Within LAK on r2SCAN geometries, a Ga atom (bonded to 4 O at 1.77 to 1.91 Å) in InGaZnO4 (amorphous, low density, 4.75 g/cm³) (defect-free, quenched sample 4) (remark: such values missed their lab check; a learned potential made the glass) is found to have a C_Q(⁷¹Ga) of -25.0 MHz.